crystal; symmetry; case; functional; remark; result
tetragonal Co2NbGe2; P4/mbm; -; DFT (PBEsol); -; lowest zone-center optical phonon frequency (negative if imaginary) 78.04 cm⁻¹
TiV6Mn2; C2/m; -; DFT (PBEsol); -; lowest zone-center optical phonon frequency (negative if imaginary) 100.8 cm⁻¹
Cs6H2ClF3; Cm; -; DFT (PBEsol); -; "lowest zone-center optical phonon frequency (negative if imaginary) 25.28 cm⁻¹; ⟨ε∞⟩ 2.692; directionally averaged long-wavelength refractive index 1.641"
orthorhombic SnGaBr5; Immm; -; SevenNet-l3i5 (machine-learned potential); -; lowest zone-center optical phonon frequency (negative if imaginary) -47.15 cm⁻¹
rhombohedral double perovskite Ba2BiTaO6; -; pressurized to 3 GPa; DFT (PBEsol); -; "lowest zone-center optical phonon frequency (negative if imaginary) 24.46 cm⁻¹; ⟨ε∞⟩ 5.704; directionally averaged long-wavelength refractive index 2.388; optical birefringence (extraordinary minus ordinary) -0.030"
Ti3Pd4; I4/mmm; -; PET-OMat-S (machine-learned potential); -; lowest zone-center optical phonon frequency (negative if imaginary) 78.27 cm⁻¹
hexagonal YNiPb; P6_3/mmc; -; SevenNet-0 (machine-learned potential); -; lowest zone-center optical phonon frequency (negative if imaginary) -71.98 cm⁻¹
tetragonal Cd2NF; I4_1/amd; -; SevenNet-l3i5 (machine-learned potential); -; lowest zone-center optical phonon frequency (negative if imaginary) 29.33 cm⁻¹
trigonal GeBi2Sb2Te7; P-3m1; -; rVV10; -; lowest zone-center optical phonon frequency (negative if imaginary) -25.13 cm⁻¹
orthorhombic BaCa2Pb; Cmcm; -; AM05; -; lowest zone-center optical phonon frequency (negative if imaginary) 46.86 cm⁻¹
Ca2NF; Fd-3m; -; PET-MAD-S 1.6 (machine-learned potential); -; lowest zone-center optical phonon frequency (negative if imaginary) 121.7 cm⁻¹
monoclinic UCd2O5; C2/c; (001) biaxial strain, ε = +3%; r2SCAN meta-GGA; -; "lowest zone-center optical phonon frequency (negative if imaginary) 53.55 cm⁻¹; ⟨ε∞⟩ 4.578; directionally averaged long-wavelength refractive index 2.140"
orthorhombic Hg2MgO3; Cmc2_1; -; DFT (PBEsol); -; lowest zone-center optical phonon frequency (negative if imaginary) 32.32 cm⁻¹
orthorhombic Sr2AuZn3; Imm2; -; MACE-MPA-0 (machine-learned potential); -; lowest zone-center optical phonon frequency (negative if imaginary) 21.54 cm⁻¹
tetragonal BaNiSnGe2; I4mm; -; SevenNet-l3i5 (machine-learned potential); -; lowest zone-center optical phonon frequency (negative if imaginary) 71.13 cm⁻¹
RhIn2; Fm-3m; -; DFT (PBEsol); -; lowest zone-center optical phonon frequency (negative if imaginary) 144.2 cm⁻¹
trigonal PbBiPO6; P312; -; DFT-LDA; -; lowest zone-center optical phonon frequency (negative if imaginary) 69.44 cm⁻¹
tetragonal TiCo4Ge3; I4/mmm; -; PET-OMat-S (machine-learned potential); -; lowest zone-center optical phonon frequency (negative if imaginary) 109.2 cm⁻¹
orthorhombic In2B2NAs3; Amm2; -; HSE06 hybrid DFT; doubtful: it relaxed to a cell whose proportions differ from the given one's by over 8%; lowest zone-center optical phonon frequency (negative if imaginary) -311.2 cm⁻¹
fluorite-type NiSi2; -; (001) biaxial strain, ε = -0.75%; GFN1-xTB (tight binding); -; lowest zone-center optical phonon frequency (negative if imaginary) 168.0 cm⁻¹
Sr3Al2O6; I4/mmm; -; SevenNet-0 (machine-learned potential); -; lowest zone-center optical phonon frequency (negative if imaginary) 93.22 cm⁻¹
rhombohedral HfNF; R-3m; -; r2SCAN+D3(BJ); -; "lowest zone-center optical phonon frequency (negative if imaginary) 117.9 cm⁻¹; ⟨ε∞⟩ 5.085; directionally averaged long-wavelength refractive index 2.255; optical birefringence (extraordinary minus ordinary) -0.284"
Zr2SOH2Br2; Pm; -; MACE-MPA-0+D3(BJ) (machine-learned potential); -; lowest zone-center optical phonon frequency (negative if imaginary) 107.4 cm⁻¹
cubic RbVN2; Fd-3m; -; PET-OMat-S+D3(BJ) (machine-learned potential); -; lowest zone-center optical phonon frequency (negative if imaginary) -102.9 cm⁻¹
orthorhombic Sn2Zn3Se2Te3; Imm2; -; PET-OMAD-S (machine-learned potential); -; lowest zone-center optical phonon frequency (negative if imaginary) -82.04 cm⁻¹
trigonal Pt2Mg3; P-3m1; -; HSE12s; -; lowest zone-center optical phonon frequency (negative if imaginary) 86.63 cm⁻¹
hexagonal Mn2N; P6_3/mmc; -; DFT (PBEsol); -; lowest zone-center optical phonon frequency (negative if imaginary) 167.9 cm⁻¹
tetragonal MgAg2SiTe4; I-42m; -; DFT (PBEsol); -; lowest zone-center optical phonon frequency (negative if imaginary) 30.01 cm⁻¹
monoclinic C7H9N; C2/c; pressurized to 3 GPa; PET-MAD-S 1.6+D3(BJ) (machine-learned potential); -; lowest zone-center optical phonon frequency (negative if imaginary) 46.84 cm⁻¹
tetragonal Co5PtCu; I4mm; -; EAM (force field); -; lowest zone-center optical phonon frequency (negative if imaginary) 68.74 cm⁻¹
FeRuIr4; P2/m; -; PET-OMat-S (machine-learned potential); -; lowest zone-center optical phonon frequency (negative if imaginary) 84.55 cm⁻¹
hexagonal CuCN2; P6_3/mmc; -; PET-OMat-S (machine-learned potential); -; lowest zone-center optical phonon frequency (negative if imaginary) 67.07 cm⁻¹